Calculated properties

crystal  space group  method  remark  enthalpy of formation [eV atom⁻¹]
CsK3Se2S4  No. 8  PET-OMAD-S+D3(BJ) (machine-learned potential)  -  -0.96
TaNb2C3  No. 71  WC  doubtful: it includes the strain energy of another functional's geometry  -0.66